Computed values

According to r²SCAN, Sc3In2AlN6 (space group Amm2, orthorhombic) (remark: doubtful) has a reciprocal of the direction-averaged inverse hole effective mass of 0.600 m_0.
At the r²SCAN+rVV10 level, SnGe2SeTe2 (space group P3m1, trigonal) shows a reciprocal of the direction-averaged inverse hole effective mass of 0.170 m_0.
According to GGA-PBEsol, Zn2GeSiAs4 (space group I-4, tetragonal) has a reciprocal of the direction-averaged inverse hole effective mass of 0.112 m_0, a modulus of rigidity (Hill average) of 42.20 GPa, an aggregate Young's modulus Y (VRH) of 105.8 GPa, an elastic stiffness coefficient c11 of 110.7 GPa and an elastic stiffness coefficient c12 of 51.63 GPa.
According to MS2, ZrPtPb (space group F-43m) has a reciprocal of the direction-averaged inverse hole effective mass of 0.347 m_0.
According to r²SCAN, MgAsPN4 (space group Cc) (remark: doubtful) has a reciprocal of the direction-averaged inverse hole effective mass of 1.703 m_0.
According to r²SCAN, Zn7SeS5Te (space group Cm) has a reciprocal of the direction-averaged inverse hole effective mass of 0.401 m_0, a largest normal-mode wavenumber at the simulation cell's Brillouin-zone center of 331.6 cm^-1 and a formation energy referenced to the Imm2 phases of Zn7Se6Te and Zn7S6Te of 2.076 meV per atom.
At the TASK level, MgHgS2 (space group Cm, monoclinic) shows a reciprocal of the direction-averaged inverse hole effective mass of 1.163 m_0.
At the r²SCAN level, Zn6STe5 (space group C222, orthorhombic) shows a reciprocal of the direction-averaged inverse hole effective mass of 0.250 m_0.
According to HSE06+D3(BJ), InBiS3 (space group C2/m) (remark: doubtful) has a reciprocal of the direction-averaged inverse hole effective mass of 0.787 m_0.
According to r²SCAN, La3NOSe2 (space group C2/m, monoclinic) has a reciprocal of the direction-averaged inverse hole effective mass of 1.417 m_0 and a largest normal-mode wavenumber at the simulation cell's Brillouin-zone center of 525.8 cm^-1.
At the r²SCAN+D3(BJ)-ATM level, Ca2AlNbO6 (space group Fm-3m) shows a reciprocal of the direction-averaged inverse hole effective mass of 1.147 m_0 and a largest normal-mode wavenumber at the simulation cell's Brillouin-zone center of 915.6 cm^-1.
At the GGA-PBEsol level, LiAgO2 (space group C2/c) shows a reciprocal of the direction-averaged inverse hole effective mass of 1.787 m_0.